First-principles data

We ran RPBE//rev-vdW-DF2 on the reaction Mo(PhMe)2* → Mo(cyclo[C(CH2)CHCHCHCHCH])(PhMe)* + H* on Mo(110) precovered with 9.1 NH per nm² (lateral cell area: 1.75 nm²) (remark: the layer has a lower arrangement that the search missed; the barrier may be too high, as the path starts above the reactants' lowest state; the layer rearranges into a higher form than its reference, and a lower one may exist; any barrier to entering the layer is left out) and found that its TS energy vs. gas-phase reactant is 2.70 eV.

When the reaction Ru(hfac)2(CO)2* → Ru(hfac)2(CO)* + CO* on Ru(0001) precovered with 3.8 NH per nm² (1.59 nm² cell, hfac: hexafluoroacetylacetonate) is calculated with rev-vdW-DF2 (remark: this method missed its lab check on clean surfaces' barriers; any barrier to entering the layer is left out), the TS energy vs. gas-phase reactant is -2.76 eV.

We ran r2SCAN+rVV10//rev-vdW-DF2 on the reaction Rh(C2H4)2(Cp)* → Rh(C2H4)2* + (Cp)* on Rh(100) (remark: the same calculation in rev-vdW-DF2 missed its lab check; the barrier may be too low, as DFT didn't follow the whole path) and found that its TS energy vs. gas-phase reactant is -3.83 eV.